We ran r2SCAN+rVV10 on the reaction In* + F* + SiI4(g) → InI* + SiFI3(g) at a top In atom (originally bonded to 6 F) on InF3(01-12) (1.17 nm² cell) (remark: not checked against measurements) and found that its ΔE_rxn for the ligand-uptake step is -1.17 eV.

We ran r2SCAN-D4//ωB97X-D3(BJ) on the gas-phase ion-pair formation e⁻ + SiH2(OMe2) → SiH(OMe2)⁺ + H⁻ + e⁻ (remark: not checked against measurements) and found that its thermochemical threshold at 0 K is 8.62 eV.